compound	symmetry	system	functional	remark	substitution energy [eV]
ScInS2	R-3m	cadmium substituting for indium, 1 in 7	PET-OMat-S (machine-learned potential)	doubtful: the cell's symmetry or starting geometry may have kept it from a lower structure	0.6
CoPdNi2Te6	R3	Mn substituting for Ni (next to 1 Pd and 6 Te), 1 in 6	PET-OMat-S (machine-learned potential)	-	0.2
AgCuAl3	P-3m1	palladium substituting for silver, 1 in 8	r²SCAN	-	-2.4
ZnIr2Te4	I41/amd	gallium substituting for zinc, 1 in 4	OFR2	doubtful: it includes the strain energy of another functional's geometry	0.6
ZrNb2N3	P-6m2	sulfur substituting for nitrogen (site 1 of 3), 1 in 24	SevenNet-l3i5 (machine-learned potential)	-	1.7
Cs2InF5	P4/mmm	rubidium substituting for cesium, 1 in 8	r2SCAN+D4	-	0.2
CdSiN2	I-42d	boron substituting for silicon, 1 in 8	r²SCAN	-	3.7
GaAl5As3Sb3	P3m1	silicon substituting for arsenic (next to 3 Al and 1 Ga), 1 in 12	HSE06	-	2.0
melanothallite (Cu2OCl2)	-	nitrogen substituting for oxygen, 1 in 6	r²SCAN	-	2.8
BaAuZn2Ga	I4mm	hafnium substituting for barium, 1 in 5	HSE06	-	1.7
SrMgPdZn	R3m	calcium substituting for strontium, 1 in 13	MS0	doubtful: it includes the strain energy of another functional's geometry	0.1
WMo3CrC5	Amm2	cobalt substituting for chromium, 1 in 5	optPBE-vdW	doubtful: it includes the strain energy of another functional's geometry	1.6
rhombohedral LaCuO3	-	cobalt substituting for copper, 1 in 8	PBEsol	doubtful	-1.4
stannite-type Cu2HgSnTe4	-	zinc substituting for mercury, 1 in 4	r²SCAN	-	-0.6
stannite Cu2ZnGeS4	-	silicon substituting for germanium, 1 in 5	optB88-vdW	doubtful: it includes the strain energy of another functional's geometry	-0.9
LaIrAl6	P4/mmm	germanium substituting for aluminum (9-fold site), 1 in 24	AM05	doubtful: it includes the strain energy of another functional's geometry	0.3
Sr3Cu4As4	P-3m1	lanthanum substituting for strontium (site 2 of 2), 1 in 9	vdW-DF3-opt1	doubtful: it includes the strain energy of another functional's geometry	-0.7
NbSe2	P-6m2	iridium substituting for niobium (site 1 of 3), 1 in 12	r2SCAN+D3(BJ)	-	1.8
Mg3Cd4S6Se	Cm	gold substituting for cadmium (site 1 of 4), 1 in 8	r2SCAN+rVV10	-	2.5
Nb3S4	P63/m	nitrogen substituting for sulfur (6-fold site), 1 in 16	PBEsol	-	1.1
hexagonal GeSb4Te7	P-3m1	nickel substituting for germanium, 1 in 4	PET-OMat-S (machine-learned potential)	doubtful: it includes the strain energy of another functional's geometry	0.7
HgCdSTe	R3m	nitrogen substituting for sulfur, 1 in 7	PBEsol+D3(BJ)	doubtful: it includes the strain energy of another functional's geometry	2.8
Ga2S3	I41md	Zn substituting for Ga, 1 in 16	PBEsol	-	1.3
ScOF	Fddd	titanium substituting for scandium, 1 in 8	MACE-MPA-0 (machine-learned potential)	-	2.0